Relaxed structures from a DFT study of an adlayer of dmap on Al/Cu-terminated η2-CuAl(001) (axes b < c < a)

They can include metastable forms and reference structures, such as a clean host or a free molecule. Learned potentials proposed many of the starting structures, and made any amorphous part.

A slab (Al72C5Cu66H12NO), relaxed in rev-vdW-DF2 with the first 96 atoms held:
157
Lattice="12.7364 0 0 -3.9308 11.6078 0 0 0 32.5" pbc="T T F"
Al 2.988 1.012 6
Al 9.356 1.012 6
Cu 0.957 2.48 6.026
Cu 7.325 2.48 6.026
Al 1.677 4.881 6
Al 8.045 4.881 6
Cu -0.354 6.35 6.026
Cu 6.015 6.35 6.026
Al 0.367 8.75 6
Al 6.735 8.75 6
Cu -1.664 10.219 6.026
Cu 4.704 10.219 6.026
Al 0.236 0.08 6.053
Al 6.604 0.08 6.053
Al -1.074 3.949 6.053
Al 5.294 3.949 6.053
Al -2.385 7.819 6.053
Al 3.984 7.819 6.053
Cu 3.058 3.192 7.314
Cu 9.426 3.192 7.314
Cu 1.748 7.061 7.314
Cu 8.116 7.061 7.314
Cu 0.438 10.931 7.314
Cu 6.806 10.931 7.314
Cu 5.284 1.789 7.399
Cu 11.652 1.789 7.399
Cu 3.973 5.659 7.399
Cu 10.341 5.659 7.399
Cu 2.663 9.528 7.399
Cu 9.031 9.528 7.399
Al 0.909 2.464 8.638
Al 7.277 2.464 8.638
Al -0.401 6.334 8.638
Al 5.967 6.334 8.638
Al -1.711 10.203 8.638
Al 4.657 10.203 8.638
Al 3.487 1.181 8.86
Al 9.855 1.181 8.86
Al 2.177 5.05 8.86
Al 8.545 5.05 8.86
Al 0.866 8.919 8.86
Al 7.235 8.919 8.86
Al 4.754 3.767 9.083
Al 11.123 3.767 9.083
Al 3.444 7.636 9.083
Al 9.812 7.636 9.083
Al 2.134 11.505 9.083
Al 8.502 11.505 9.083
Cu 1.69 0.572 10.321
Cu 8.059 0.572 10.321
Cu 0.38 4.442 10.321
Cu 6.748 4.442 10.321
Cu -0.93 8.311 10.321
Cu 5.438 8.311 10.321
Cu 2.605 3.039 10.406
Cu 8.974 3.039 10.406
Cu 1.295 6.908 10.406
Cu 7.663 6.908 10.406
Cu -0.015 10.777 10.406
Cu 6.353 10.777 10.406
Al 3.986 1.35 11.72
Al 10.354 1.35 11.72
Al 0.37 2.282 11.668
Al 6.738 2.282 11.668
Cu 4.707 3.75 11.694
Cu 11.075 3.75 11.694
Al 2.676 5.219 11.72
Al 9.044 5.219 11.72
Al -0.941 6.151 11.668
Al 5.427 6.151 11.668
Cu 3.397 7.62 11.694
Cu 9.765 7.62 11.694
Al 1.366 9.088 11.72
Al 7.734 9.088 11.72
Al -2.251 10.02 11.668
Al 4.117 10.02 11.668
Cu 2.086 11.489 11.694
Cu 8.455 11.489 11.694
Cu 1.75 0.593 12.982
Cu 8.119 0.593 12.982
Cu 0.44 4.462 12.982
Cu 6.808 4.462 12.982
Cu -0.87 8.331 12.982
Cu 5.498 8.331 12.982
Cu 2.666 3.059 13.067
Cu 9.034 3.059 13.067
Cu 1.355 6.928 13.067
Cu 7.723 6.928 13.067
Cu 0.045 10.798 13.067
Cu 6.413 10.798 13.067
Al 4.659 3.734 14.305
Al 11.028 3.734 14.305
Al 3.349 7.604 14.305
Al 9.717 7.604 14.305
Al 2.039 11.473 14.305
Al 8.407 11.473 14.305
Al -1.773 10.181 14.545
Al 0.847 2.442 14.55
Al 7.212 2.448 14.559
Al -0.459 6.31 14.554
Al 5.949 6.319 14.602
Al 4.653 10.204 14.62
Al 7.208 8.905 14.709
Al 3.42 1.156 14.778
Al 9.786 1.19 14.765
Al 2.115 5.028 14.771
Al 8.489 5.008 14.763
Al 0.796 8.898 14.768
Cu 2.803 9.575 16.041
Cu 5.43 1.832 16.076
Cu 11.794 1.831 16.081
Cu 4.124 5.713 16.083
Cu 10.479 5.707 16.079
Cu 4.97 8.157 16.138
Cu 9.183 9.582 16.066
Cu 1.204 0.406 16.175
Cu 7.588 0.376 16.195
Cu -0.109 4.274 16.17
Cu 6.236 4.309 16.246
Cu -1.417 8.142 16.172
Al 3.94 3.486 17.099
Al 10.321 3.492 17.134
Al 2.639 7.369 17.086
Al 8.967 7.359 17.108
Al 7.664 11.212 17.133
Cu 7.051 8.857 17.18
Al 1.371 11.233 17.164
Cu 3.314 1.109 17.295
Cu 9.667 1.095 17.277
Al 1.302 2.594 17.331
Al 7.676 2.587 17.321
Cu 1.988 4.989 17.282
Cu 8.342 4.996 17.267
Al -0.006 6.468 17.335
Cu 0.688 8.861 17.286
Al -1.307 10.335 17.319
Al 6.254 6.503 17.575
Al 4.954 10.284 17.628
H 3.825 7.898 18.912
O 4.439 9.849 19.262
H 3.845 5.823 19.621
N 5.86 6.522 19.702
C 4.228 8.556 19.74
H 5.088 4.558 19.787
H 6.386 8.551 19.84
H 7.406 5.094 20
C 4.796 5.57 20.105
H 7.926 6.798 20.112
C 5.564 7.912 20.197
C 7.123 6.092 20.362
H 2.24 9.007 20.44
C 3.173 8.587 20.84
H 4.674 5.581 21.203
H 2.965 7.581 21.235
H 5.608 7.884 21.303
H 6.979 6.069 21.456
H 3.52 9.229 21.665

A slab (Al72C5Cu66H12NO), relaxed in rev-vdW-DF2 with the first 96 atoms held:
157
Lattice="12.7364 0 0 -3.9308 11.6078 0 0 0 32.5" pbc="T T F"
Al 2.988 1.012 6
Al 9.356 1.012 6
Cu 0.957 2.48 6.026
Cu 7.325 2.48 6.026
Al 1.677 4.881 6
Al 8.045 4.881 6
Cu -0.354 6.35 6.026
Cu 6.015 6.35 6.026
Al 0.367 8.75 6
Al 6.735 8.75 6
Cu -1.664 10.219 6.026
Cu 4.704 10.219 6.026
Al 0.236 0.08 6.053
Al 6.604 0.08 6.053
Al -1.074 3.949 6.053
Al 5.294 3.949 6.053
Al -2.385 7.819 6.053
Al 3.984 7.819 6.053
Cu 3.058 3.192 7.314
Cu 9.426 3.192 7.314
Cu 1.748 7.061 7.314
Cu 8.116 7.061 7.314
Cu 0.438 10.931 7.314
Cu 6.806 10.931 7.314
Cu 5.284 1.789 7.399
Cu 11.652 1.789 7.399
Cu 3.973 5.659 7.399
Cu 10.341 5.659 7.399
Cu 2.663 9.528 7.399
Cu 9.031 9.528 7.399
Al 0.909 2.464 8.638
Al 7.277 2.464 8.638
Al -0.401 6.334 8.638
Al 5.967 6.334 8.638
Al -1.711 10.203 8.638
Al 4.657 10.203 8.638
Al 3.487 1.181 8.86
Al 9.855 1.181 8.86
Al 2.177 5.05 8.86
Al 8.545 5.05 8.86
Al 0.866 8.919 8.86
Al 7.235 8.919 8.86
Al 4.754 3.767 9.083
Al 11.123 3.767 9.083
Al 3.444 7.636 9.083
Al 9.812 7.636 9.083
Al 2.134 11.505 9.083
Al 8.502 11.505 9.083
Cu 1.69 0.572 10.321
Cu 8.059 0.572 10.321
Cu 0.38 4.442 10.321
Cu 6.748 4.442 10.321
Cu -0.93 8.311 10.321
Cu 5.438 8.311 10.321
Cu 2.605 3.039 10.406
Cu 8.974 3.039 10.406
Cu 1.295 6.908 10.406
Cu 7.663 6.908 10.406
Cu -0.015 10.777 10.406
Cu 6.353 10.777 10.406
Al 3.986 1.35 11.72
Al 10.354 1.35 11.72
Al 0.37 2.282 11.668
Al 6.738 2.282 11.668
Cu 4.707 3.75 11.694
Cu 11.075 3.75 11.694
Al 2.676 5.219 11.72
Al 9.044 5.219 11.72
Al -0.941 6.151 11.668
Al 5.427 6.151 11.668
Cu 3.397 7.62 11.694
Cu 9.765 7.62 11.694
Al 1.366 9.088 11.72
Al 7.734 9.088 11.72
Al -2.251 10.02 11.668
Al 4.117 10.02 11.668
Cu 2.086 11.489 11.694
Cu 8.455 11.489 11.694
Cu 1.75 0.593 12.982
Cu 8.119 0.593 12.982
Cu 0.44 4.462 12.982
Cu 6.808 4.462 12.982
Cu -0.87 8.331 12.982
Cu 5.498 8.331 12.982
Cu 2.666 3.059 13.067
Cu 9.034 3.059 13.067
Cu 1.355 6.928 13.067
Cu 7.723 6.928 13.067
Cu 0.045 10.798 13.067
Cu 6.413 10.798 13.067
Al 4.659 3.734 14.305
Al 11.028 3.734 14.305
Al 3.349 7.604 14.305
Al 9.717 7.604 14.305
Al 2.039 11.473 14.305
Al 8.407 11.473 14.305
Al 0.856 2.443 14.549
Al 7.211 2.438 14.539
Al -0.456 6.318 14.549
Al 5.896 6.322 14.537
Al -1.773 10.18 14.538
Al 4.635 10.181 14.6
Al 9.803 1.187 14.745
Al 3.436 1.159 14.757
Al 2.115 5.029 14.774
Al 8.48 5.028 14.777
Al 0.819 8.907 14.762
Al 7.192 8.879 14.751
Cu 7.62 0.397 16.121
Cu 5.447 1.797 16.077
Cu 11.805 1.839 16.072
Cu 4.128 5.708 16.072
Cu 10.492 5.707 16.075
Cu 2.803 9.629 16.104
Cu 9.185 9.585 16.073
Cu 1.214 0.409 16.168
Cu -0.088 4.284 16.171
Cu 6.283 4.273 16.151
Cu -1.402 8.157 16.167
Cu 4.941 8.187 16.221
Al 4.011 3.495 17.146
Al 10.349 3.495 17.145
Al 2.664 7.385 17.105
Al 9.041 7.38 17.143
Al 7.674 11.228 17.122
Cu 7.056 8.877 17.24
Cu 3.339 1.133 17.253
Cu 9.681 1.113 17.25
Al 1.337 2.602 17.312
Al 7.677 2.578 17.308
Cu 2.023 4.993 17.292
Cu 8.38 4.984 17.296
Al 0.022 6.486 17.316
Al 6.393 6.477 17.274
Cu 0.715 8.884 17.259
Al -1.203 10.382 17.253
Al 1.54 11.329 17.546
Al 4.93 10.33 17.606
O 6.13 0.037 19.147
H 2.882 9.002 19.561
H 5.185 8.071 19.811
H 6.57 9.193 19.815
N 4.658 10.128 19.761
H 8.466 0.623 20.035
H 0.555 9.62 20.106
H 6.181 11.548 20.116
C 5.554 9.027 20.204
C 3.279 9.772 20.245
C 2.282 10.928 20.345
C 5.132 11.384 20.397
C 0.932 10.378 20.811
H 0.201 11.198 20.855
H 6.57 0.021 21.127
H 3.383 9.318 21.248
H 5.578 8.991 21.307
H 5.057 11.303 21.495
H 1.009 9.921 21.81

A slab (Al72C5Cu66H12NO), relaxed in rev-vdW-DF2 with the first 96 atoms held:
157
Lattice="12.7364 0 0 -3.9308 11.6078 0 0 0 32.5" pbc="T T F"
Al 2.988 1.012 6
Al 9.356 1.012 6
Cu 0.957 2.48 6.026
Cu 7.325 2.48 6.026
Al 1.677 4.881 6
Al 8.045 4.881 6
Cu -0.354 6.35 6.026
Cu 6.015 6.35 6.026
Al 0.367 8.75 6
Al 6.735 8.75 6
Cu -1.664 10.219 6.026
Cu 4.704 10.219 6.026
Al 0.236 0.08 6.053
Al 6.604 0.08 6.053
Al -1.074 3.949 6.053
Al 5.294 3.949 6.053
Al -2.385 7.819 6.053
Al 3.984 7.819 6.053
Cu 3.058 3.192 7.314
Cu 9.426 3.192 7.314
Cu 1.748 7.061 7.314
Cu 8.116 7.061 7.314
Cu 0.438 10.931 7.314
Cu 6.806 10.931 7.314
Cu 5.284 1.789 7.399
Cu 11.652 1.789 7.399
Cu 3.973 5.659 7.399
Cu 10.341 5.659 7.399
Cu 2.663 9.528 7.399
Cu 9.031 9.528 7.399
Al 0.909 2.464 8.638
Al 7.277 2.464 8.638
Al -0.401 6.334 8.638
Al 5.967 6.334 8.638
Al -1.711 10.203 8.638
Al 4.657 10.203 8.638
Al 3.487 1.181 8.86
Al 9.855 1.181 8.86
Al 2.177 5.05 8.86
Al 8.545 5.05 8.86
Al 0.866 8.919 8.86
Al 7.235 8.919 8.86
Al 4.754 3.767 9.083
Al 11.123 3.767 9.083
Al 3.444 7.636 9.083
Al 9.812 7.636 9.083
Al 2.134 11.505 9.083
Al 8.502 11.505 9.083
Cu 1.69 0.572 10.321
Cu 8.059 0.572 10.321
Cu 0.38 4.442 10.321
Cu 6.748 4.442 10.321
Cu -0.93 8.311 10.321
Cu 5.438 8.311 10.321
Cu 2.605 3.039 10.406
Cu 8.974 3.039 10.406
Cu 1.295 6.908 10.406
Cu 7.663 6.908 10.406
Cu -0.015 10.777 10.406
Cu 6.353 10.777 10.406
Al 3.986 1.35 11.72
Al 10.354 1.35 11.72
Al 0.37 2.282 11.668
Al 6.738 2.282 11.668
Cu 4.707 3.75 11.694
Cu 11.075 3.75 11.694
Al 2.676 5.219 11.72
Al 9.044 5.219 11.72
Al -0.941 6.151 11.668
Al 5.427 6.151 11.668
Cu 3.397 7.62 11.694
Cu 9.765 7.62 11.694
Al 1.366 9.088 11.72
Al 7.734 9.088 11.72
Al -2.251 10.02 11.668
Al 4.117 10.02 11.668
Cu 2.086 11.489 11.694
Cu 8.455 11.489 11.694
Cu 1.75 0.593 12.982
Cu 8.119 0.593 12.982
Cu 0.44 4.462 12.982
Cu 6.808 4.462 12.982
Cu -0.87 8.331 12.982
Cu 5.498 8.331 12.982
Cu 2.666 3.059 13.067
Cu 9.034 3.059 13.067
Cu 1.355 6.928 13.067
Cu 7.723 6.928 13.067
Cu 0.045 10.798 13.067
Cu 6.413 10.798 13.067
Al 4.659 3.734 14.305
Al 11.028 3.734 14.305
Al 3.349 7.604 14.305
Al 9.717 7.604 14.305
Al 2.039 11.473 14.305
Al 8.407 11.473 14.305
Al 5.902 6.311 14.546
Al 7.224 2.445 14.553
Al 0.885 2.461 14.6
Al -0.462 6.309 14.559
Al -1.719 10.201 14.619
Al 4.595 10.178 14.55
Al 3.458 1.175 14.706
Al 9.795 1.153 14.778
Al 8.476 5.034 14.776
Al 2.104 5.051 14.77
Al 0.814 8.873 14.765
Al 7.165 8.893 14.769
Cu 9.171 9.569 16.042
Cu 5.437 1.842 16.066
Cu 11.809 1.835 16.094
Cu 4.112 5.704 16.078
Cu 10.485 5.715 16.076
Cu 2.802 9.577 16.079
Cu 1.217 0.41 16.152
Cu 7.566 0.401 16.173
Cu -0.1 4.238 16.226
Cu 6.261 4.281 16.172
Cu 4.953 8.143 16.171
Cu -1.428 8.178 16.207
Al 3.92 3.48 17.116
Al 10.285 3.487 17.064
Al 2.645 7.363 17.138
Al 1.278 11.223 17.116
Al 7.712 11.223 17.101
Cu 3.303 1.126 17.17
Al 9.044 7.384 17.172
Cu 9.669 1.108 17.29
Al 7.66 2.593 17.338
Cu 1.983 4.967 17.285
Cu 8.36 4.999 17.295
Al -0.006 6.473 17.321
Al 6.37 6.473 17.323
Cu 0.668 8.867 17.271
Cu 7.06 8.856 17.285
Al 5.053 10.331 17.328
Al 1.242 2.514 17.576
Al -1.461 10.305 17.615
O -2.034 10.455 19.279
H 0.014 0.335 19.505
H 2.835 0.686 19.469
H 11.449 2.308 19.503
H -0.51 3.921 19.635
N 0.827 2.273 19.674
C 2.101 0.035 20.008
C -0.49 2.882 19.996
C 0.778 0.836 20.12
H 1.833 4.075 20.139
H 2.86 2.622 20.218
C 1.862 3.018 20.439
H -0.653 2.869 21.087
H 0.412 0.833 21.164
H -0.292 10.768 21.246
C -1.243 11.303 21.375
H 1.657 2.933 21.52
H -1.936 10.646 21.924
H 2.868 0.599 21.977

A slab (Al72C5Cu66H12NO), relaxed in rev-vdW-DF2 with the first 96 atoms held:
157
Lattice="12.7364 0 0 -3.9308 11.6078 0 0 0 32.5" pbc="T T F"
Al 2.988 1.012 6
Al 9.356 1.012 6
Cu 0.957 2.48 6.026
Cu 7.325 2.48 6.026
Al 1.677 4.881 6
Al 8.045 4.881 6
Cu -0.354 6.35 6.026
Cu 6.015 6.35 6.026
Al 0.367 8.75 6
Al 6.735 8.75 6
Cu -1.664 10.219 6.026
Cu 4.704 10.219 6.026
Al 0.236 0.08 6.053
Al 6.604 0.08 6.053
Al -1.074 3.949 6.053
Al 5.294 3.949 6.053
Al -2.385 7.819 6.053
Al 3.984 7.819 6.053
Cu 3.058 3.192 7.314
Cu 9.426 3.192 7.314
Cu 1.748 7.061 7.314
Cu 8.116 7.061 7.314
Cu 0.438 10.931 7.314
Cu 6.806 10.931 7.314
Cu 5.284 1.789 7.399
Cu 11.652 1.789 7.399
Cu 3.973 5.659 7.399
Cu 10.341 5.659 7.399
Cu 2.663 9.528 7.399
Cu 9.031 9.528 7.399
Al 0.909 2.464 8.638
Al 7.277 2.464 8.638
Al -0.401 6.334 8.638
Al 5.967 6.334 8.638
Al -1.711 10.203 8.638
Al 4.657 10.203 8.638
Al 3.487 1.181 8.86
Al 9.855 1.181 8.86
Al 2.177 5.05 8.86
Al 8.545 5.05 8.86
Al 0.866 8.919 8.86
Al 7.235 8.919 8.86
Al 4.754 3.767 9.083
Al 11.123 3.767 9.083
Al 3.444 7.636 9.083
Al 9.812 7.636 9.083
Al 2.134 11.505 9.083
Al 8.502 11.505 9.083
Cu 1.69 0.572 10.321
Cu 8.059 0.572 10.321
Cu 0.38 4.442 10.321
Cu 6.748 4.442 10.321
Cu -0.93 8.311 10.321
Cu 5.438 8.311 10.321
Cu 2.605 3.039 10.406
Cu 8.974 3.039 10.406
Cu 1.295 6.908 10.406
Cu 7.663 6.908 10.406
Cu -0.015 10.777 10.406
Cu 6.353 10.777 10.406
Al 3.986 1.35 11.72
Al 10.354 1.35 11.72
Al 0.37 2.282 11.668
Al 6.738 2.282 11.668
Cu 4.707 3.75 11.694
Cu 11.075 3.75 11.694
Al 2.676 5.219 11.72
Al 9.044 5.219 11.72
Al -0.941 6.151 11.668
Al 5.427 6.151 11.668
Cu 3.397 7.62 11.694
Cu 9.765 7.62 11.694
Al 1.366 9.088 11.72
Al 7.734 9.088 11.72
Al -2.251 10.02 11.668
Al 4.117 10.02 11.668
Cu 2.086 11.489 11.694
Cu 8.455 11.489 11.694
Cu 1.75 0.593 12.982
Cu 8.119 0.593 12.982
Cu 0.44 4.462 12.982
Cu 6.808 4.462 12.982
Cu -0.87 8.331 12.982
Cu 5.498 8.331 12.982
Cu 2.666 3.059 13.067
Cu 9.034 3.059 13.067
Cu 1.355 6.928 13.067
Cu 7.723 6.928 13.067
Cu 0.045 10.798 13.067
Cu 6.413 10.798 13.067
Al 4.659 3.734 14.305
Al 11.028 3.734 14.305
Al 3.349 7.604 14.305
Al 9.717 7.604 14.305
Al 2.039 11.473 14.305
Al 8.407 11.473 14.305
Al 0.827 2.428 14.534
Al 7.226 2.443 14.544
Al -0.458 6.32 14.546
Al 5.913 6.313 14.542
Al 4.586 10.177 14.52
Al -1.734 10.198 14.611
Al 3.43 1.196 14.745
Al 9.814 1.162 14.759
Al 2.117 5.021 14.775
Al 8.486 5.03 14.774
Al 0.828 8.878 14.754
Al 7.18 8.906 14.758
Cu 5.449 1.842 16.067
Cu 11.829 1.787 16.131
Cu 4.128 5.711 16.069
Cu 10.499 5.708 16.067
Cu 2.823 9.584 16.071
Cu 9.16 9.622 16.084
Cu 1.234 0.387 16.175
Cu 7.592 0.41 16.164
Cu -0.086 4.281 16.162
Cu 6.289 4.286 16.166
Cu 4.977 8.149 16.151
Cu -1.408 8.182 16.172
Al 10.37 3.5 17.138
Al 2.682 7.384 17.145
Al 9.049 7.385 17.107
Al 1.325 11.228 17.134
Cu 3.339 1.127 17.227
Al 4.008 3.511 17.156
Al 5.177 10.37 17.21
Cu 9.717 1.128 17.255
Al 1.365 2.605 17.253
Al 7.709 2.6 17.311
Cu 2.02 5.004 17.293
Cu 8.394 4.996 17.294
Al 0.014 6.491 17.31
Al 6.395 6.483 17.316
Cu 0.699 8.868 17.253
Cu 7.092 8.871 17.268
Al -1.391 10.307 17.594
Al 7.898 11.277 17.568
O -1.918 10.422 19.233
H 8.245 9.271 19.666
N 8.12 11.37 19.732
H 10.198 0.805 19.833
H 1.126 0.868 19.778
H -0.381 1.847 19.792
H -2.512 7.841 19.897
H 6.146 10.643 20.042
C 0.107 0.939 20.175
C 8.659 10.081 20.293
C 6.747 11.531 20.282
C -2.549 9.962 20.38
C -2.181 8.514 20.706
H -1.09 8.423 20.799
H -2.209 10.595 21.227
H 0.134 0.987 21.277
H 8.256 9.956 21.315
H 10.734 0.044 21.378
H -2.646 8.18 21.647

A slab (Al72C5Cu66H12NO), relaxed in rev-vdW-DF2 with the first 96 atoms held:
157
Lattice="12.7364 0 0 -3.9308 11.6078 0 0 0 32.5" pbc="T T F"
Al 2.988 1.012 6
Al 9.356 1.012 6
Cu 0.957 2.48 6.026
Cu 7.325 2.48 6.026
Al 1.677 4.881 6
Al 8.045 4.881 6
Cu -0.354 6.35 6.026
Cu 6.015 6.35 6.026
Al 0.367 8.75 6
Al 6.735 8.75 6
Cu -1.664 10.219 6.026
Cu 4.704 10.219 6.026
Al 0.236 0.08 6.053
Al 6.604 0.08 6.053
Al -1.074 3.949 6.053
Al 5.294 3.949 6.053
Al -2.385 7.819 6.053
Al 3.984 7.819 6.053
Cu 3.058 3.192 7.314
Cu 9.426 3.192 7.314
Cu 1.748 7.061 7.314
Cu 8.116 7.061 7.314
Cu 0.438 10.931 7.314
Cu 6.806 10.931 7.314
Cu 5.284 1.789 7.399
Cu 11.652 1.789 7.399
Cu 3.973 5.659 7.399
Cu 10.341 5.659 7.399
Cu 2.663 9.528 7.399
Cu 9.031 9.528 7.399
Al 0.909 2.464 8.638
Al 7.277 2.464 8.638
Al -0.401 6.334 8.638
Al 5.967 6.334 8.638
Al -1.711 10.203 8.638
Al 4.657 10.203 8.638
Al 3.487 1.181 8.86
Al 9.855 1.181 8.86
Al 2.177 5.05 8.86
Al 8.545 5.05 8.86
Al 0.866 8.919 8.86
Al 7.235 8.919 8.86
Al 4.754 3.767 9.083
Al 11.123 3.767 9.083
Al 3.444 7.636 9.083
Al 9.812 7.636 9.083
Al 2.134 11.505 9.083
Al 8.502 11.505 9.083
Cu 1.69 0.572 10.321
Cu 8.059 0.572 10.321
Cu 0.38 4.442 10.321
Cu 6.748 4.442 10.321
Cu -0.93 8.311 10.321
Cu 5.438 8.311 10.321
Cu 2.605 3.039 10.406
Cu 8.974 3.039 10.406
Cu 1.295 6.908 10.406
Cu 7.663 6.908 10.406
Cu -0.015 10.777 10.406
Cu 6.353 10.777 10.406
Al 3.986 1.35 11.72
Al 10.354 1.35 11.72
Al 0.37 2.282 11.668
Al 6.738 2.282 11.668
Cu 4.707 3.75 11.694
Cu 11.075 3.75 11.694
Al 2.676 5.219 11.72
Al 9.044 5.219 11.72
Al -0.941 6.151 11.668
Al 5.427 6.151 11.668
Cu 3.397 7.62 11.694
Cu 9.765 7.62 11.694
Al 1.366 9.088 11.72
Al 7.734 9.088 11.72
Al -2.251 10.02 11.668
Al 4.117 10.02 11.668
Cu 2.086 11.489 11.694
Cu 8.455 11.489 11.694
Cu 1.75 0.593 12.982
Cu 8.119 0.593 12.982
Cu 0.44 4.462 12.982
Cu 6.808 4.462 12.982
Cu -0.87 8.331 12.982
Cu 5.498 8.331 12.982
Cu 2.666 3.059 13.067
Cu 9.034 3.059 13.067
Cu 1.355 6.928 13.067
Cu 7.723 6.928 13.067
Cu 0.045 10.798 13.067
Cu 6.413 10.798 13.067
Al 4.659 3.734 14.305
Al 11.028 3.734 14.305
Al 3.349 7.604 14.305
Al 9.717 7.604 14.305
Al 2.039 11.473 14.305
Al 8.407 11.473 14.305
Al 0.856 2.443 14.548
Al 7.21 2.438 14.539
Al -0.456 6.319 14.549
Al 5.897 6.323 14.538
Al -1.773 10.18 14.537
Al 4.635 10.181 14.6
Al 9.803 1.187 14.745
Al 3.436 1.159 14.757
Al 2.115 5.029 14.774
Al 8.48 5.028 14.776
Al 0.819 8.908 14.761
Al 7.192 8.879 14.75
Cu 7.619 0.397 16.123
Cu 5.447 1.796 16.08
Cu 11.805 1.84 16.071
Cu 4.128 5.709 16.072
Cu 10.492 5.708 16.075
Cu 2.803 9.629 16.104
Cu 9.185 9.585 16.073
Cu 1.214 0.409 16.167
Cu -0.088 4.284 16.17
Cu 6.283 4.274 16.151
Cu -1.403 8.156 16.166
Cu 4.94 8.187 16.223
Al 4.011 3.495 17.146
Al 10.35 3.496 17.145
Al 2.664 7.384 17.105
Al 9.041 7.38 17.143
Al 7.675 11.229 17.121
Cu 9.682 1.115 17.249
Cu 7.056 8.877 17.239
Cu 3.339 1.132 17.254
Al 1.337 2.602 17.312
Al 7.678 2.58 17.305
Cu 2.023 4.993 17.292
Cu 8.38 4.986 17.296
Al 0.021 6.485 17.316
Al 6.392 6.478 17.277
Cu 0.714 8.882 17.257
Al -1.204 10.381 17.252
Al 1.538 11.326 17.548
Al 4.934 10.333 17.605
O 6.119 0.019 19.155
H 2.915 8.985 19.555
H 5.246 8.104 19.827
H 6.602 9.261 19.825
N 4.667 10.147 19.76
H 8.419 0.639 20.023
H 10.083 0.002 20.106
H 0.573 9.563 20.082
C 5.59 9.072 20.213
C 3.295 9.761 20.241
C 2.276 10.898 20.346
C 5.108 11.42 20.388
C 0.933 10.319 20.798
H 0.188 11.126 20.847
H 2.616 11.596 21.138
H 3.407 9.305 21.243
H 5.613 9.046 21.316
H 5.036 11.342 21.487
H 1.013 9.853 21.792
